Simulation summary

HSE06 on r2SCAN geometries predicts that an O atom (bonded to 1 In, 2 Ga and 1 Zn at 1.95 to 2.18 Å) in amorphous In-Ga-Zn oxide (In:Ga:Zn = 3:2:1) (defect-free, quenched sample 3) (remark: such values missed their lab check; a learned potential made the glass) has a nuclear quadrupole coupling constant C_Q of ¹⁷O of -3.42 MHz. DFT (LDA) gives polar orthorhombic (Pca21) ZrO2 with Eu on 6.25% of the cation sites and compensating vacancies on 1.56% of the O sites (stress-free, one quasi-random Zr30Eu2O63 cell, single domain, axis 1 the long one and 3 along the polarization as counted from fluorite) (remark: not checked against measurements) a piezoelectric tensor component d33 of -3.3 pm/V, a piezoelectric tensor component d31 of 7.0 pm/V, a piezoelectric tensor component d32 of -5.9 pm/V, a piezoelectric tensor component d15 of 1.6 pm/V, a piezoelectric tensor component d24 of 14.3 pm/V and a piezoelectric strain coefficient d33,f of a laterally clamped film, along c of -3.03 pm/V.